{"compound": "Hf2ZrGeS8", "space_group": "Cmmm", "method": "r2SCAN", "density [g/cm³]": 4.892, "mean distance to the nearest neighbour [Å]": 2.459, "lattice constant a [Å]": 8.350, "lattice constant b [Å]": 8.493, "lattice constant c [Å]": 7.441, "mean distance from the S site to its 3 nearest neighbours [Å]": 2.511}
{"compound": "MnS2", "space_group": "P-3m1", "method": "rev-vdW-DF2", "density [g/cm³]": 3.886, "mean distance to the nearest neighbour [Å]": 2.323, "lattice constant a [Å]": 3.318, "lattice constant c [Å]": 5.335, "mean distance from the S site to its 3 nearest neighbours [Å]": 2.323, "measured": "MnS2 (pyrite, Pa-3): density 3.4816 g/cm³ (301 K, X-ray diffraction)"}
{"compound": "monoclinic AuClI₂K₄", "space_group": "P2/m", "method": "HSE06", "density [g/cm³]": 3.274, "mean distance to the nearest neighbour [Å]": 3.374}
{"compound": "tetragonal AuCo₂NiPt₄", "space_group": "P4mm", "method": "PBEsol", "density [g/cm³]": 17.48, "mean distance to the nearest neighbour [Å]": 2.608, "lattice constant a [Å]": 2.705, "lattice constant c [Å]": 14.98, "mean distance from the Ni site to its 12 nearest neighbours [Å]": 2.637}
{"compound": "tetragonal PbS₅Zn₄", "space_group": "I4̄m2", "method": "r2SCAN", "density [g/cm³]": 4.735, "mean distance to the nearest neighbour [Å]": 2.391, "lattice constant a [Å]": 3.892, "lattice constant c [Å]": 29.12, "mean distance from the S site to its first shell of neighbours [Å]": 2.346}
{"compound": "purple plague (AuAl2)", "space_group": "Fm-3m", "system": "-1% uniaxial strain along [110]", "method": "r2SCAN", "density [g/cm³]": 7.718, "mean distance to the nearest neighbour [Å]": 2.595, "shortest distance from Al to its first shell of neighbours [Å]": 2.595, "longest distance from Al to its first shell of neighbours [Å]": 2.601, "mean transverse strain [%]": 0.367, "measured": "unstrained AuAl2 (C1, Fm-3m): density 7.5 g/cm³"}
{"compound": "orthorhombic AlNaSTe", "space_group": "I2₁2₁2₁", "method": "PBEsol", "density [g/cm³]": 3.260, "mean distance to the nearest neighbour [Å]": 2.493, "lattice constant a [Å]": 6.475, "lattice constant b [Å]": 6.900, "lattice constant c [Å]": 9.561, "mean distance from the Na site to its 4 nearest neighbours [Å]": 2.968}
{"compound": "orthorhombic B₄Rh₂Ta", "space_group": "Immm", "method": "r2SCAN", "density [g/cm³]": 10.78, "mean distance to the nearest neighbour [Å]": 2.021, "lattice constant a [Å]": 3.131, "lattice constant b [Å]": 3.275, "lattice constant c [Å]": 12.91, "mean distance from the Rh site to its 7 nearest neighbours [Å]": 2.269}
{"compound": "KCoO2", "space_group": "R-3m", "method": "PBEsol", "density [g/cm³]": 4.970, "mean distance to the nearest neighbour [Å]": 2.103, "lattice constant a [Å]": 2.967, "lattice constant c [Å]": 17.09, "mean distance from the K site to its 6 nearest neighbours [Å]": 2.580, "measured": "KCoO2 (tetragonal, P4/nmm): density 3.65 g/cm³ (powder, directly measured, not X-ray density)"}
{"compound": "rhombohedral HgPb₄Se₅", "space_group": "R3̄m", "method": "HSE06", "density [g/cm³]": 8.435, "mean distance to the nearest neighbour [Å]": 3.022, "lattice constant a [Å]": 4.309, "lattice constant c [Å]": 52.30, "mean distance from the Hg site to its 6 nearest neighbours [Å]": 2.920}
{"compound": "InGaAs2", "space_group": "Cmmm", "method": "PBEsol", "density [g/cm³]": 6.867, "mean distance to the nearest neighbour [Å]": 2.834, "lattice constant a [Å]": 6.110, "lattice constant b [Å]": 14.61, "lattice constant c [Å]": 3.624, "mean distance from the As site to its first shell of neighbours [Å]": 3.116}
{"compound": "monoclinic ordered WTe₀.₇₅Se₁.₂₅", "space_group": "Cm", "method": "r²SCAN+D3(BJ)", "density [g/cm³]": 9.310, "mean distance to the nearest neighbour [Å]": 2.577, "lattice constant a [Å]": 27.78, "lattice constant b [Å]": 3.385, "lattice constant c [Å]": 5.845, "β of the conventional cell [°]": 101.0}